{"formula": "ZnCd15Mg8S24", "sg": "#1", "xc": "r²SCANh", "theoretical band gap [eV]": 3.05}
{"formula": "MnBa15O4F24", "sg": "#8", "xc": "PBE0", "theoretical band gap [eV]": 5.25}
{"formula": "CdCa2Te3", "sg": "#62", "xc": "HSE06", "theoretical band gap [eV]": 2.32}
{"formula": "Cu3KSe2", "sg": "#12", "xc": "HSE06", "theoretical band gap [eV]": 1.04}
{"formula": "CdAlBiTe", "sg": "R3m", "xc": "HSE06", "theoretical band gap [eV]": 0.65}
{"formula": "LaTeCl", "sg": "#62", "xc": "HSE06", "theoretical band gap [eV]": 1.54}
{"formula": "MgB9N", "sg": "#166", "xc": "an optimally tuned hybrid", "theoretical band gap [eV]": 2.64}
{"formula": "Fe2Si3", "sg": "#164", "xc": "PBEsol", "theoretical band gap [eV]": 0.00}